Simulation summary

Formula; Space group; Case; Method; Result
LaLuCu2O2S2; P4mm, #99; -; DSH+SOC; calculated band gap 2.92 eV
Cs2PbZn2Se4; C2/m, #12; on the lattice of Cs2PbZn2S4; DFT-PBEsol; calculated smallest direct gap 1.420 eV